{"formula": "non-crystalline SiO2 with 4.1 surface OH groups per square nanometer", "case": "inhibitor layer of trichloro(propyl)silane (bound by Si(nPr)Cl3 + H* → SiC3H7Cl2* + HCl), 1.45 nm² surface unit cell", "xc": "optB88-vdW//r2SCAN+rVV10", "remark": "r2SCAN+rVV10 missed its lab check on layers' densities and losses; one patch of a glass that a learned potential made; the slab has a lower form; this layer may not form", "stepwise reaction energy per added molecule for a coverage increase from 0 to 0.7 molecules/nm² [eV]": -0.85, "stepwise reaction energy per added molecule for a coverage increase from 0.7 to 1.4 molecules/nm² [eV]": -0.76, "stepwise reaction energy per added molecule for a coverage increase from 1.4 to 2.1 molecules/nm² [eV]": -0.65, "stepwise reaction energy per added molecule for a coverage increase from 2.1 to 2.8 molecules/nm² [eV]": -0.44, "stepwise reaction energy per added molecule for a coverage increase from 2.8 to 3.4 molecules/nm² [eV]": -0.02}
{"formula": "W (110), bare", "case": "inhibitor layer of 2,2,6,6-tetramethyl-3,5-heptanedione (enol) (bound by Hthd → C11H19O2* + ½ H2), 1.48 nm² surface unit cell", "xc": "optB88-vdW//r2SCAN+rVV10", "remark": "r2SCAN+rVV10 missed its lab check on layers' densities and losses; this form may be reached only by further steps", "stepwise reaction energy per added molecule for a coverage increase from 0 to 0.7 molecules/nm² [eV]": -3.23, "stepwise reaction energy per added molecule for a coverage increase from 0.7 to 1.3 molecules/nm² [eV]": -3.38, "stepwise reaction energy per added molecule for a coverage increase from 1.3 to 2 molecules/nm² [eV]": -0.71}
{"formula": "clean (0001) facet of α-phase Al2O3", "case": "ordered monolayer of the phosphonic acid C12H24F3O3P (R-PO(OH)2 → RPO3H* + H*, R = 12,12,12-trifluorododecyl, H* on a surface anion)", "xc": "rev-vdW-DF2", "remark": "not checked against measurements; a small difference, which magnifies errors; at one density or more, includes a rearrangement of the surface; at one density or more, protons moved, so the layer isn't quite the equation's product", "reaction energy ΔEr per molecule inserted into the monolayer (from 3.41 to 3.83 molecules/nm², negative if downhill) [eV]": -2.9}
{"formula": "bare TiN(100)", "case": "ordered monolayer of the thiol C11H24OS (R-SH → RS* + ½ H2, R = 11-hydroxyundecyl)", "xc": "optB88-vdW on rev-vdW-DF2 geometries", "remark": "not checked against measurements; a small difference, which magnifies errors", "reaction energy ΔEr per molecule inserted into the monolayer (from 3.20 to 3.74 molecules/nm², negative if downhill) [eV]": -2.5, "reaction energy ΔEr per molecule inserted into the monolayer (from 3.74 to 4.48 molecules/nm², negative if downhill) [eV]": -3.0}
{"formula": "bare (111)-oriented copper surface", "case": "ordered monolayer of the carboxylic acid C5H10O2 (R-COOH → RCOO* + ½ H2, R = butyl)", "xc": "rev-vdW-DF2", "remark": "not checked against measurements; a small difference, which magnifies errors", "reaction energy ΔEr per molecule inserted into the monolayer (from 3.64 to 4.55 molecules/nm², negative if downhill) [eV]": -0.9, "reaction energy ΔEr per molecule inserted into the monolayer (from 4.55 to 5.21 molecules/nm², negative if downhill) [eV]": -0.6}
{"formula": "Ru (0001), bare", "case": "inhibitor layer of acetylacetone (enol) (bound by Hacac → C5H7O2* + ½ H2), 1.57 nm² surface unit cell", "xc": "RPBE//r2SCAN+rVV10", "remark": "r2SCAN+rVV10 missed its lab check on layers' densities and losses", "stepwise reaction energy per added molecule for a coverage increase from 0 to 0.6 molecules/nm² [eV]": 0.12, "stepwise reaction energy per added molecule for a coverage increase from 0.6 to 1.3 molecules/nm² [eV]": 0.21, "stepwise reaction energy per added molecule for a coverage increase from 1.3 to 1.9 molecules/nm² [eV]": 0.49, "stepwise reaction energy per added molecule for a coverage increase from 1.9 to 2.5 molecules/nm² [eV]": 1.06, "stepwise reaction energy per added molecule for a coverage increase from 2.5 to 3.2 molecules/nm² [eV]": 1.82}
{"formula": "bare monoclinic HfO2(001) substrate", "case": "ordered monolayer of the thiol C12H23F3S (R-SH → RS* + H*, R = 12,12,12-trifluorododecyl, H* on a surface anion)", "xc": "rev-vdW-DF2", "remark": "not checked against measurements; a small difference, which magnifies errors; at one density or more, includes a rearrangement of the surface", "reaction energy ΔEr per molecule inserted into the monolayer (from 2.53 to 3.79 molecules/nm², negative if downhill) [eV]": -2.3}